Calculated properties

PBEsol gives the (112̄0) surface of lanthanum copper zinc silicide (La₂CuZnSi₂) (#187) (4.2-Å-thick slab) a vacuum work function of 3.4 eV.
r2SCAN+SOC predicts that the (110) surface of In3Se4 (C2/m) (11.4 Å film) has a vacuum work function of 4.6 eV.